Calculated properties

LiTaSe$_{3}$ in C2, No. 5 by DFT (r2SCAN) -> D$_{calc}$ 6.00 g/cm³, formation energy with respect to competing phases -1 meV/atom, cohesive energy of the solid 4.43 eV atom⁻¹
RbAl(SeO$_{4}$)$_{2}$ in P$\bar{3}$, No. 147 by DFT (r2SCAN) -> D$_{calc}$ 3.70 g/cm³, formation energy with respect to competing phases -47 meV/atom, cohesive energy of the solid 4.18 eV atom⁻¹
Rh4Ir2AsP2 in I4mm by DFT-PBEsol -> D$_{calc}$ 11.99 g/cm³, density of states at the Fermi level 0.31 per eV per atom
BaB2O4 in Pbcn by DFT (r2SCAN) -> D$_{calc}$ 3.75 g/cm³, formation energy with respect to competing phases 9 meV/atom, cohesive energy of the solid 6.57 eV atom⁻¹; vs experiment: BaB2O4 (β, R3c): density = 3.849 g/cm³